Computed values

Formula	Space group	System	Theory	G_H [GPa]	Young's modulus (Voigt–Reuss–Hill average) [GPa]	max. Γ phonon freq. (computed cell) [cm^-1]	Total-energy difference E − E(ordered P3m1) [meV/atom]	VRH Poisson's ratio	Longitudinal sound velocity v_l (polycrystalline) [km/s]
ZrRbCsF6	#164	ordered, space group P-3m1, 100% unlike pairs	PET-MAD-S 1.6 (machine-learned potential)	13.40	34.61	565.8	-0.369	0.291	3.278